K4As2Se5 in P21/c
functional: r2SCAN+rVV10
me* (DOS): 5.0 m_0
effective density of states for electrons at T = 300 K: 2.8e+20 cm⁻³
gap to the next-higher conduction band: 0.00 eV
mh: 2.4 m_0
density of states effective mass of holes: 4.9 m_0
NV (300 K): 2.7e+20 cm⁻³